formula	symmetry	functional	calculated band-gap energy [eV]
monoclinic ScYB2N4	#10	DFT-LDA	0.00